Calculated properties

compound; symmetry; system; theory; remark; result
C dangling bond (three Si back bonds) near the interface of SiO2 with the polar faces of 4H-SiC; -; 0.8 Å into the 4H-SiC from interface 2, the C face, (000-1), of 4H-SiC against SiO2, total charge +1, reaction: C-H + H in a bond of the channel → bare C + H2; HISS; "one path at one site in one model; an end point may not be fully relaxed; more than one step, with one saddle converged; the same calculation in HSE06 missed its lab check"; energy of the transition state relative to the neutral dangling bond alone, H2 in the gas and a hole at the valence edge of 4H-SiC 0.46 eV
hafnium (Hf); P63/mmc, No. 194; Hf vacancy at the I2 stacking fault on (0001); RPBE on r2SCAN geometries; "not checked against measurements; the reference site may not be converged"; "segregation energy at the site closest to the fault plane (negative = bound) -0.008 eV; E_seg at the most stable site near the fault, negative for binding -0.015 eV"
(123) twin in C54 TiSi2; -; conventional cell with a the shortest and c the longest edge; r2SCAN meta-GGA; a lower structure may exist; distance from the centre of the largest interstitial void to the nearest atomic nucleus 2.51 Å
a free-standing (011) film of 6 cation layers cut from polar orthorhombic (Pca21) ZrO2; -; polar axis c, with 1 × (OH⁻ added on the positive face and H⁺ added on the negative face) per 38 Å² cell; LDA on r2SCAN+rVV10 geometries; not checked against measurements; "surface energy (mean of both faces, relative to the crystal and free H2O at 0 K) 1.2 J m⁻²; excess energy over the bulk monoclinic (P21/c) polymorph and free H2O molecules at 0 K 517.7 meV per cation; E_rel of the parent crystal (reference: bulk monoclinic P21/c) 40.1 meV per cation"